hexagonal La$_{2}$O$_{3}$ (#164), In atom occupying a La lattice site
functional: DFT-r2SCAN
QTAIM charge of the In atom with the defect in the +2 charge state: 1.87 e
QTAIM charge of the In atom with the defect in the 0 charge state: 1.83 e
QTAIM charge of the In atom with the defect in the -2 charge state: 0.76 e